Computed values

Y2ScAuC in P4/mmm / DFT-r2SCAN / plasma energy ħω_p 2.99 eV / Fermi-surface rms average of vF 2.86 ×10⁵ m/s / ρλ 18.1 ×10⁻¹⁶ Ω m² / lowest free-carrier plasma energy 2.70 eV / maximum plasma energy ħω_p 3.52 eV / ρλ along the most favorable axis 13.7 ×10⁻¹⁶ Ω m²
Tl2LaPuS4 in P2/m / r²SCAN+rVV10 shifted to the HSE06 gap / 589 nm index of refraction with vibration direction nearly normal to (001) 2.52 / refractive index nb at 589 nm 2.58 / refractive index for 589 nm light polarised at an angle of 6° to the a-axis 2.58
KLaZnS3 in Pnma / DFT-r2SCAN / r2SCAN band gap without spin-orbit coupling 2.75 eV
Ba8PdBi5 in I-4 / r²SCAN+rVV10 / plasma energy ħω_p 1.15 eV / Fermi-surface rms average of vF 1.53 ×10⁵ m/s / ρλ 61.7 ×10⁻¹⁶ Ω m² / lowest free-carrier plasma energy 1.10 eV / maximum plasma energy ħω_p 1.17 eV / ρλ along the most favorable axis 59.8 ×10⁻¹⁶ Ω m²
C4H4N2 in P21/c / r²SCAN+rVV10 / elastic tensor component C46 1.4 GPa
Tb2Al in Pnma / DFT-r2SCAN / 5d-projected local density of states at the Fermi level per eV per terbium atom 0.89 / 3p-projected local density of states at the Fermi level per eV per aluminum atom 0.35
BaCuPdF6 in C2 / r²SCAN shifted to the HSE06 gap / n (λ = 589 nm, E at 28° to c) 1.50 / refractive index for 589 nm light polarised at an angle of 30° to the a-axis 1.54 / refractive index nb at 589 nm 1.55
HfCuAu in P4/mmm / DFT-r2SCAN / (ρλ)_max (worst transport axis) 39.2 ×10⁻¹⁶ Ω m² / charge-current spin polarization Pj 10 %
Hf2FeNiBi2 in I-42d / DFT-r2SCAN / atomic volume 20 Å3/atom
Mg2Ir5ZnB2 in P4/mbm / DFT-r2SCAN / calculated E_gap with SO coupling 0.00 eV
C10H12O8 in P-1 / r²SCAN+rVV10 / effective mass of electrons along the crystallographic a axis 3.4 m0 / effective electron mass at 12° to the [011] direction 15 m0
Ca2Pt5Si3 in Ibam / DFT-r2SCAN / reflectivity (450 nm) 45 % / reflectivity (550 nm) 52 % / reflectivity (633 nm) 58 % / reflectivity (650 nm) 58 %